pristine ruthenium (0001) substrate, Si atom (in Cl2Si; bonded to 2 Cl, and to 3 Ru of the surface) of reacted SiHCl3 (split into Cl2Si (on Ru), H (on Ru) and Cl (on Ru)), surface coverage 0.99 nm⁻² by RPBE ΔSCF on r2SCAN+rVV10 geometries (remark: not checked against measurements; other products may be lower) -> core-level Si 2p3/2 binding-energy shift (relative to Si bonded to H and 3 Cl in gaseous SiHCl3, after adding the adsorbate-free surface's work function) -4.31 eV
bare Ir(111), Si atom (in SiH; bonded to H, and to 3 Ir of the surface; one of 2 alike) of reacted Si2H6 (split into H2Si2 (on Ir) and 4 × H (on Ir)), coverage 0.98 per nm² by PBEsol ΔSCF on r2SCAN+rVV10 geometries (remark: not checked against measurements; other products may be lower) -> core-level Si 2p3/2 binding-energy shift (relative to Si bonded to 3 H and Si in gaseous Si2H6, after adding the adsorbate-free surface's work function) -1.07 eV
silanol-terminated SiO₂ (α-cristobalite, (101) face) with 4.9 single ≡Si–OH sites per nm², Si atom (in C2H7O2Si; bonded to O and 2 C, and to O of the surface) of the adsorbed product of the step O-SiMe2(NMe2)* + H2O2 → O-SiMe2(OOH)* + HNMe2 (earlier: SiMe2(NMe2)2 binds at O-H and loses NMe2 as HNMe2), surface coverage 0.61 nm⁻² by HSE06 ΔSCF on r2SCAN+rVV10 geometries (remark: not checked against measurements; the product may have lower forms) -> core-level Si 2p3/2 binding-energy shift (relative to Si bonded to 2 N and 2 C in gaseous SiMe2(NMe2)2) 1.34 eV
Si(100)-(2×1), with one H on each dimer atom, Si atom (in C4H13N2Si; bonded to H and 2 N, and to Si of the surface) of the adsorbed product of the step Si-H* + SiH(NMe2)3 → Si-SiH(NMe2)2* + HNMe2, coverage 0.85 per nm² by HSE06 ΔSCF on r2SCAN+rVV10 geometries (remark: not checked against measurements; the product may have lower forms) -> core-level Si 2p3/2 binding-energy shift (relative to Si bonded to H and 3 N in gaseous SiH(NMe2)3) -1.19 eV
bare a-InGaZnO₄ surface, Si atom (in H2ISi; bonded to 2 H and I, and to O of the surface) of reacted SiH2I2 (split into H2ISi (on O) and I (on Zn)), surface coverage 0.86 nm⁻² by PBEsol ΔSCF on r2SCAN+rVV10 geometries (remark: not checked against measurements; one small patch, and a learned potential made the glass; other products may be lower) -> core-level Si 2p3/2 binding-energy shift (relative to Si bonded to 2 H and 2 I in gaseous SiH2I2) -0.76 eV
Mo(110) with one threefold-site O atom per two top-layer Mo atoms (2×1 periodicity), Si atom (in H6NSi3; bonded to 2 H and N, and to O of the surface; one of 2 alike) of reacted trisilylamine (split into H6NSi3 (on Mo and O) and 3 × H (on Mo)), surface coverage 0.89 nm⁻² by PBEsol ΔSCF on r2SCAN+rVV10 geometries (remark: not checked against measurements; other products may be lower) -> core-level Si 2p3/2 binding-energy shift (relative to Si bonded to 3 H and N in gaseous SiH3(NSi2H6), after adding the adsorbate-free surface's work function) -0.42 eV
amorphous Al2O3 with 7.2 F per nm², Si atom (bonded to 3 H and N) of intact adsorbed SiH3(NiPr2), coverage 0.90 per nm² by HSE06 ΔSCF on r2SCAN+rVV10 geometries (remark: not checked against measurements; one small patch, and a learned potential made the glass; the surface is metastable, as it has a lower form; a bond of the surface opens) -> core-level Si 2p3/2 binding-energy shift (relative to Si bonded to 3 H and N in gaseous SiH3(NiPr2)) 1.42 eV
bare (110) face of RuAl, Si atom (bonded to 4 Cl) of intact adsorbed SiCl4, surface coverage 1.00 nm⁻² by PBEsol ΔSCF on r2SCAN+rVV10 geometries (remark: not checked against measurements; at best metastable, as a reacted form is lower) -> core-level Si 2p3/2 binding-energy shift (relative to Si bonded to 4 Cl in gaseous SiCl4, after adding the adsorbate-free surface's work function) -2.03 eV